We ran MACE-MPA-0 (machine-learned potential) on SnAlRu$_{3}$Y in P6$_{3}$/mmc ((0001) biaxial strain, ε = +2.4%) and found that its energy relative to the unstrained cell is 9.640 meV/atom and its mean in-plane stress, positive in tension is 3.350 GPa.

We ran r2SCAN+D3(BJ)-ATM on C$_{8}$H$_{8}$O$_{2}$Te$_{2}$ in P$\bar{1}$ ((001) biaxial strain, ε = -0.5%) and found that its energy relative to the unstrained cell is 0.057 meV/atom and its mean in-plane stress, positive in tension is -0.128 GPa.

When In$_{3}$Au$_{3}$Ni$_{3}$Pd in P3m1 ((0001) biaxial strain, ε = -2.4%) is calculated with PET-OMat-S (machine-learned potential), the energy relative to the unstrained cell is 12.57 meV/atom and the mean in-plane stress, positive in tension is -4.717 GPa.

We ran rigid-ion Morse (force field) on ZrTi3O8 in Pm (+2.4% uniaxial strain along [010]) and found that its energy relative to the unstrained cell is 6.157 meV/atom and its uniaxial stress, positive in tension is 6.786 GPa.

We ran SevenNet-l3i5 (machine-learned potential) on Ni$_{3}$Ta$_{2}$ in P4/nmm ((001) biaxial strain, ε = -1%) and found that its energy relative to the unstrained cell is 1.598 meV/atom and its mean in-plane stress, positive in tension is -1.917 GPa.

When Sn$_{6}$Au$_{3}$Pd in P3m1 ((0001) biaxial strain, ε = -2.4%) is calculated with PBEsol, the energy relative to the unstrained cell is 10.57 meV/atom and the mean in-plane stress, positive in tension is -2.830 GPa.

When Tl$_{3}$AgNa$_{2}$S$_{6}$ in C2/m ((001) biaxial strain, ε = +1.5%) is calculated with PBEsol, the energy relative to the unstrained cell is 2.788 meV/atom and the mean in-plane stress, positive in tension is 1.374 GPa.

When corundum-type In$_{2}$O$_{3}$ in R$\bar{3}$c (-1.5% strain applied along the [1$\bar{1}$00] axis) is calculated with PET-MAD-S 1.6+D3(BJ) (machine-learned potential), the energy relative to the unstrained cell is 1.852 meV/atom and the uniaxial stress, positive in tension is -3.074 GPa.